r2SCAN+rVV10 predicts that the (001) surface of TlAuBr3 (Cmc21) has a surface energy σ of 0.23 J/m2.

r2SCAN+rVV10 predicts that the (10-2) surface of Ca2Ga2GeO7 (P2_1, no. 4) has a surface energy σ of 1.14 J/m2.

PBEsol predicts that the (001) surface of Co5Al6 (Immm, no. 71) (non-spin-polarized) has a surface energy σ of 2.27 J/m2.

r2SCAN predicts that the (01-12) surface of NaAsS2 (R-3, no. 148) has a surface energy σ of 0.18 J/m2.

r2SCAN gives the (100) surface of BeHgSi2P4 (I-4) a surface energy σ of 0.77 J/m2.

r2SCAN gives the (103) surface of beta-K2SO4-type thallium selenate a surface energy σ of 0.16 J/m2.

r2SCAN gives the (110) surface of La3SbI3 (I4_132, no. 214) a surface energy σ of 0.36 J/m2.

r2SCAN+U+rVV10 predicts that the (001) surface of Ca3CoMnO6 (C2/c, no. 15) has a surface energy σ of 1.58 J/m2.

r2SCAN gives the (111) surface of Ti3Nb13 (Amm2, no. 38) a surface energy σ of 2.13 J/m2.

r2SCAN gives the (10-14) surface of Mg2BiN (R-3m, no. 166) a surface energy σ of 0.69 J/m2.

r2SCAN predicts that the (121) surface of Ca2GeO4 (Pnma) has a surface energy σ of 1.11 J/m2.

r2SCAN predicts that the (110) surface of Ti3IrN (Cmcm) has a surface energy σ of 2.49 J/m2.